Computed values

We ran rev-vdW-DF2 on Sb2TeSe4 (C2/m) and found that its formation energy from the elements is -0.1 eV atom⁻¹.
When CuIrS2 (P21/m, no. 11) is calculated with r2SCAN, the formation energy from the elements is -0.4 eV atom⁻¹.
When ordered Mg0.5Cd0.5Se0.25Te0.75 (Pm, no. 6) is calculated with LAK, the formation energy from the elements is -0.9 eV atom⁻¹.
We ran r2SCAN on Ag13In2 (P-1, no. 2) and found that its formation energy from the elements is 0.0 eV atom⁻¹.